SrCd$_2$Br$_6$ (C2/m) / vdW-DF3-opt1 (remark: doubtful: it includes the strain energy of another functional's geometry) / formation energy: -1.48 eV/atom
C8H6F3NO (P-1) / PET-OMat-S+D3(BJ) (machine-learned potential) / lowest optical phonon at the zone centre (negative if imaginary): 47.59 cm⁻¹
Zr4PbC2Se (P-6m2) / TM / density of states within about 0.2 eV of the Fermi level: 0.356 states/eV per atom
Ag$_2$HgGeS$_4$ (I-42m) / WC (remark: doubtful: it includes the strain energy of another functional's geometry) / formation energy: -0.22 eV/atom
Fr$_2$TeCl$_6$ (Fm-3m), biaxially strained by +2.4% in the (110) plane, cell otherwise fixed / HSE06 / computed band gap: 3.66 eV
Ni2MnFe (Pmm2) / HSE06 (remark: doubtful: it includes the strain energy of another functional's geometry) / formation energy: 0.00 eV/atom
WCuNi$_6$ (P4/mmm) / PBEsol / lowest optical phonon at the zone centre (negative if imaginary): 136.9 cm⁻¹
CrPt$_2$ (Cmcm) / r2SCAN / volume: 14.9 Å³/atom